Calculated properties

We ran HSE03 on the HgCdTe2(11-20) surface (P3m1) (t_film = 6.9 Å) and found that its computed direct band gap is 1.927 eV.